When the initial uptake of tetrakis(dimethylamido)hafnium after the inhibitor butylphosphonic acid (100 Pa; a full layer wherever it stays) on bare Cu(111) as against amorphous SiO₂ with 4.1 × 10¹⁴ OH/cm² (under 10 Pa of precursor) is calculated with transition-state theory on r2SCAN+rVV10 (no better than guessing on published processes) (remark: this method missed its lab check on sticking probabilities; first steps on ideal surfaces, not a film's selectivity; one patch of a glass that a learned potential made; the slab has a lower form; this approach missed its lab check on selectivity; uptake on Cu(111) may be too low; uptake on SiO2 is rough), the log10 of the ratio of the uptake rate on Cu(111) to that on SiO₂ at 150 °C is -33.4, the log10 of the ratio of the uptake rate on Cu(111) to that on SiO₂ at 250 °C is -27.1 and the log10 of the ratio of the uptake rate on Cu(111) to that on SiO₂ at 350 °C is -22.8.